DFT results

| crystal | theory | result |
|---|---|---|
| gas-phase reaction AlMe2(OEt) → AlMe(OEt) + Me | PBE0-D3(BJ) | interatomic distance from aluminum to the carbon atom of the leaving ligand in the reactant 1.952 Å; overall Wiberg-Mayer bond order between the leaving ligand and the rest of the complex 0.81; compliance-based force constant of the bond that breaks 229 N/m; sum of Bader atomic charges over the leaving ligand in the reactant -0.76 e; De (frozen fragment geometries) 385 kJ/mol |
| gas-phase reaction AlCl3(C2H4) → AlCl3 + C2H4 | PBE0-D3(BJ) | interatomic distance from aluminum to the carbon atom of the leaving ligand in the reactant 2.508 Å; overall Wiberg-Mayer bond order between the leaving ligand and the rest of the complex 0.31; sum of Bader atomic charges over the leaving ligand in the reactant 0.03 e; De (frozen fragment geometries) 90 kJ/mol |
| gas-phase reaction AlHMe2 → AlHMe + Me | PBE0-D3(BJ) | interatomic distance from aluminum to the carbon atom of the leaving ligand in the reactant 1.954 Å; overall Wiberg-Mayer bond order between the leaving ligand and the rest of the complex 0.84; compliance-based force constant of the bond that breaks 229 N/m; sum of Bader atomic charges over the leaving ligand in the reactant -0.76 e; De (frozen fragment geometries) 385 kJ/mol |
| gas-phase reaction AlPhCl2 → AlCl2 + Ph | PBE0-D3(BJ) | interatomic distance from aluminum to the carbon atom of the leaving ligand in the reactant 1.918 Å; overall Wiberg-Mayer bond order between the leaving ligand and the rest of the complex 0.82; compliance-based force constant of the bond that breaks 267 N/m; sum of Bader atomic charges over the leaving ligand in the reactant -0.71 e; De (frozen fragment geometries) 399 kJ/mol |
| gas-phase reaction Al(tBu)3 → Al(tBu)2 + tBu | PBE0-D3(BJ) | interatomic distance from aluminum to the carbon atom of the leaving ligand in the reactant 2.003 Å; overall Wiberg-Mayer bond order between the leaving ligand and the rest of the complex 0.77; compliance-based force constant of the bond that breaks 188 N/m; sum of Bader atomic charges over the leaving ligand in the reactant -0.75 e; De (frozen fragment geometries) 317 kJ/mol |